Simulation summary

r2SCAN gives Er6Zn23 in Fm-3m an intraband plasma frequency of 3.39 eV, a Fermi-surface rms average of vF of 4.97 ×10⁵ m/s and a λ × ρ0 of 22.9 ×10⁻¹⁶ Ω m².
r2SCAN gives NaGeTaO5 in C2/c an electron DOS mass mde of 0.77 mₑ, a conduction band effective density of states Nc at 300 K of 1.7e+19 cm^-3, an energy difference between the first and second conduction bands of 0.53 eV, a hole effective mass mh* of 5.3 mₑ, a valence band DOS mass of 9.3 mₑ and a VB effective density of states at 300 K of 7.1e+20 cm^-3.
r2SCAN+U predicts that Ga4Cr2O9 in P-3c1 has an average QTAIM atomic volume of Ga of 7.1 Å³, an average QTAIM atomic volume of Cr of 7.7 Å³ and an average QTAIM atomic volume of O of 11.3 Å³.
r2SCAN predicts that Rb4(O2)3 in P1 has an intraband plasma frequency of 0.39 eV, a Fermi-surface rms average of vF of 0.41 ×10⁵ m/s, a λ × ρ0 of 138 ×10⁻¹⁶ Ω m², a minimum plasma frequency of 0.32 eV, a maximum plasma energy ħω_p of 0.48 eV and a ρ0λ along the best axis of 93.0 ×10⁻¹⁶ Ω m².
r2SCAN gives Sr2Ni5Si4 in C2/m a C_abs/V of a small sphere in water (400–700 nm) of 26 μm²/μm³ and a C_abs/V of a small sphere in water (700–1350 nm) of 6.8 μm²/μm³.
r2SCAN predicts that LaSc2Al in P4/mmm has a C_abs/V of a small sphere in water (400–700 nm) of 16 μm²/μm³ and a C_abs/V of a small sphere in water (700–1350 nm) of 4.3 μm²/μm³.
r2SCAN predicts that ScRh2Sb in I4/mmm has a ⟨q_Bader⟩(Sc) of 1.55 e, a ⟨q_Bader⟩(Rh) of -0.80 e and a ⟨q_Bader⟩(Sb) of 0.05 e.
r2SCAN predicts that LaNiRhGa2 in P4/nmm has an EFG tensor eigenvalue Vzz for La of -2.64 ×10²¹ V/m², a ηQ(La) of 0.00, a La quadrupolar coupling constant CQ (absolute value) of 13.1 MHz, a highest NQR transition frequency for La of 2.81 MHz, an EFG tensor eigenvalue Vzz for Ni of -2.06 ×10²¹ V/m² and a ηQ(Ni) of 0.00.
r2SCAN predicts that Sc2Mg2Ag2AuZn in P-4m2 has an unscreened Drude plasma frequency ħω_p of 5.06 eV, an energy of the lowest plasmon mode of 11.62 eV, a plasmonic quality factor −ε1/ε2 at 633 nm of 0.67, a solar absorptance at zero transmittance of 35 %, a luminous transmittance of a 10 nm thick film of 45 % and a hyperbolic window width of 0.00 eV.
r2SCAN gives SrCa2Zn in Cmcm a V/N of 37 A^3/atom.
r2SCAN+rVV10 shifted to the HSE06 gap predicts that SnNSe in P21/c has a refractive index n at 589 nm for polarisation normal to (100) of 2.76, an index of refraction along b at a wavelength of 589 nm of 5.54 and a refractive index n in the crystallographic c direction at λ = 589 nm of 5.70.
r2SCAN predicts that ScAg2Au in I-4m2 has a heat of formation of -0.4 eV/atom.
HSE06 gives Na2UTiTe4 in P2/m a computed minimum vertical gap between the valence and conduction bands of 0.77 eV.
r2SCAN predicts that Ta3Cr8Al in P3m1 has an imaginary part of the interband dielectric function at 3 eV of 25 and an imaginary part of the interband dielectric function at 5 eV of 12.
r2SCAN predicts that ScHf4Rh5 in P4/mmm has an imaginary part of the interband dielectric function at 0.5 eV of 48, an imaginary part of the interband dielectric function at 0.75 eV of 21, an imaginary part of the interband dielectric function at 1 eV of 9.8, an imaginary part of the interband dielectric function at 1.25 eV of 9.1, an imaginary part of the interband dielectric function at 1.5 eV of 10 and an imaginary part of the interband dielectric function at 2 eV of 6.4.
r2SCAN+rVV10 gives K2ThCl6 in P21/c an E_hull of 49 meV/atom, an E_coh per atom of 4.25 eV/atom, a density of 3.09 g/cm3 and a SOC-corrected formation energy of -2.463 eV/atom.
r2SCAN + spin-orbit coupling predicts that Sr4SnS5 in I4 has an energy separation of the spin-split valence bands of 2 meV and a conduction-band spin splitting of 0.00 meV.
r2SCAN gives La2CuZn3Ge4 in P-4m2 a heat of formation of -0.5 eV/atom.
r2SCAN gives Ni2GaSi3 in C2221 a 44 component of the elastic stiffness tensor in Voigt notation of 105 GPa, a 55 component of the elastic stiffness tensor in Voigt notation of 91.1 GPa and a 66 component of the elastic stiffness tensor in Voigt notation of 101 GPa.
HSE06 gives Cu3CrSe4 in P-43m a computed band gap in one spin channel of 2.93 eV.
r2SCAN gives MgCdS2 in Pmn21 a shortest Mg–S distance of 2.44 angstrom and a shortest Cd–S distance of 2.47 angstrom.
r2SCAN gives TaNbMoFe in F-43m a magnetization M of 0.0 μB per atom.
r2SCAN+rVV10 predicts that C13H11BrF3NO4 in P-1 has an E_hull of 291 meV/atom, an E_coh per atom of 4.89 eV/atom and a density of 1.84 g/cm3.
r2SCAN gives ScGa2AlS6 in C2/c a bulk elastic modulus of 79 GPa.